First-principles data

According to MPB, on r²SCAN+rVV10 with the gap of HSE06, Pt5Hf4GeS20 [C2/m] has a minimum center-to-center spacing of two waveguides at a wavelength of 1310 nm of 910 nm.

According to MPB, on r²SCAN with the gap of HSE06, MgSb2Se2S2 [C2/m, No. 12] has a minimum center-to-center spacing of two waveguides at a wavelength of 1310 nm of 1083 nm.

At the MPB, on r²SCAN with the gap of HSE06 level, NbCu3Te2S2 [Cmm2, No. 35] shows a minimum center-to-center spacing of two waveguides at a wavelength of 1310 nm of 1066 nm.